DFT results

CoNiRuSi$_{6}$ (P3m1) | DFT-LDA | average volume per atom 13.1 Å3/atom
LaNbO4 (Cmmm) | r2SCAN meta-GGA | formation energy from the elements -3.20 eV/atom
GeN$_{8}$Si$_{3}$Sn$_{2}$ (Pm), under biaxial strain of -3% in the (010) plane | DFT (PBE) | longest N–X distance (X = first-shell neighbor) 2.066 Å | ε$_{zz}$ (z normal to the (010) plane) 1.139 %
GeLi$_{8}$O$_{8}$Pb (Amm2) | SevenNet-0 (machine-learned potential) | formation energy from the elements -1.81 eV/atom